Cs3Mg3VW3O16 in R3c, no. 161, element: Mg / harmonic phonons in HSE06 (as a correction to r2SCAN's) (remark: relaxed again to a c axis 9% longer than its try's) / HSE06 rms displacement of Mg along one axis at 0 K 0.0534 Å / HSE06 rms displacement of Mg along one axis at 298 K 0.124 Å